DFT results

Compound & Functional & Remark & ΔE_diss(0 K) [eV] \\
\hline
TiHCl + Cl channel of gas-phase TiHCl2 dissociation & PBE0-D3(BJ)//ωB97X-D3(BJ) & not checked against measurements & 4.62 \\